Calculated properties

At the HSE06 level, BaSrI2Cl2 (space group R3m) (remark: doubtful: the cell and its end members may not have kept one structure) shows a mixing enthalpy with respect to R-3m BaSrCl4 and R-3m BaSrI4 of 79.40 meV per atom.